Calculated properties

r2SCAN+SOC run on Cd3MgS3Se (space group No. 156), (11-20) face, 10.4 Å thick film (remark: doubtful: it includes the strain energy of another functional's geometry) finished: surface energy = 0.4 J/m²